[r²SCAN] amorphous InGaZnO4 quenched at 3 K/ps, O atom (neighbours Ga at 1.83 Å (which has 4 O), In at 2.15 Å (3 O), In at 2.21 Å (6 O); 3.85 Å from the defect) at an O vacancy holding one H (charge -1; as H on metal; the missing O was bonded to 1 Ga and 3 Zn; nearest metals Zn at 2.0 Å, Ga at 2.0 Å, In at 2.1 Å, Zn at 2.8 Å and Ga at 2.9 Å) (remark: such values missed their lab check; a learned potential made the glass; metals trap two of the electrons, and in HSE06 such forms are almost never as stable as charge +1): nuclear quadrupole coupling constant C_Q of ¹⁷O = 6.23 MHz, quadrupolar asymmetry = 0.48